DFT-HSE06 predicts that TlSmTe2 (space group R-3m) has a magnetic moment of 1.26 μB/atom.
DFT-PBEsol predicts that oxygen on the nitrogen site (site 8 of 8) in Ga4In3ScN8 (space group Pm) (1 in 16) has a substitutional energy of -1.59 eV.
DFT-r2SCAN predicts that WMoMg2Se8 (space group P2) has a ΔEf of -0.55 eV/atom.
DFT-r2SCAN predicts that a (110) slab of Co2WTi3 (space group P4/mmm) (8.6 Å film) has an electronic DOS in a window of about ±0.2 eV centered on the Fermi energy of 0.940 states/eV per atom.
vdW-DF-cx gives bromine on the selenium site (site 1 of 7) in Pt4SSe7 (space group P3m1) (1 in 21) an electronic DOS in a window of about ±0.4 eV centered on the Fermi energy of 0.285 states/eV per atom.
DFT-r2SCAN predicts that the neutral bismuth self-interstitial in Bi2Rh3S2 (space group I213) (28-atom cell) has a max. displacement of host atoms of 2.475 Å.
DFT-PBEsol gives a (101) slab of PtIr2Ti3 (space group P4/mmm) (11.1 Å film) a work function of 4.27 eV.
DFT-HSE06 predicts that the (11-20) surface of Sn2Ge3Se2Te3 (space group R3m) (4.2 Å film) has an E_surf of 0.15 J/m2.
HSE12s gives Mg5Se4Te (space group I-4m2) a computed minimum direct band gap of 2.953 eV.
DFT-HSE06 gives cadmium on the antimony site (site 3 of 3) in Ni3La4Sb8 (space group Fmm2) (1 in 16) a substitutional energy of 1.76 eV.
DFT-PBEsol gives a (100) slab of Al7Co2Fe2 (space group C2/m) (8.9 Å film) a magnetic moment of 0.29 μB/atom.
HSE12s gives the (11-20) surface of La4InGa3 (space group R-3m) (8.0 Å film) a computed VBM–CBM gap of 0.00 eV.
vdW-DF gives the neutral tellurium vacancy in Bi2AuTe (space group R-3m) (28-atom cell) an electronic DOS in a window of about ±0.4 eV centered on the Fermi energy of 0.414 states/eV per atom.
PET-OMat-S (machine-learned potential) gives zirconium on the magnesium site in chalcopyrite MgSiP2 (space group I-42d) (1 in 10) a substitutional energy of 1.07 eV.
HSE12 predicts that ThSe2Cl2 (space group C2/m) has an effective mass of electrons of 0.42 mₑ.
DFT-r2SCAN gives a (11-20) slab of PtSrTeO6 (space group P312) (10.5 Å film) a computed VBM–CBM gap of 0.94 eV.
DFT-HSE06 gives Pd substituting for Al in Pt3Al (space group I4/mcm) (1 in 8) a substitutional energy of 3.97 eV.
PBEsol+DMFT predicts that the (100) surface of CaCo2Si2 (space group I4/mmm) (9.6 Å film) has a computed VBM–CBM gap of 0.00 eV.
DFT-r2SCAN predicts that the neutral vanadium vacancy in PtRhV2 (space group Cmmm) (32-atom cell) has a mean outward NN displacement Δr around the defect of -0.013 Å and a max. displacement of host atoms of 0.028 Å.
SG4 gives a (001) slab of NiLaGe2 (space group Cmcm) (4.2 Å film) (remark: doubtful: it includes the strain energy of another functional's geometry) an E_surf of 1.37 J/m2.
PET-OMat-S (machine-learned potential) predicts that the neutral magnesium vacancy (next to 1 S and 3 Te) in Zn3MgS2Te2 (space group P3m1) (48-atom cell, from the pure elements) has a formation energy of 2.46 eV.
MS1 predicts that phosphorus on the oxygen site in pyrite-type PbO2 (1 in 16) (remark: doubtful: it includes the strain energy of another functional's geometry) has a substitutional energy of 1.35 eV.
LAK predicts that MnLiCs2H6 (space group P-3) has a max. atomic spin moment ms of 2.104 Bohr magnetons.
DFT-HSE06 gives P substituting for Te in Cu2CdSnTe4 (space group I-42m) (1 in 16) (remark: doubtful: it includes the strain energy of another functional's geometry) a substitutional energy of 1.29 eV.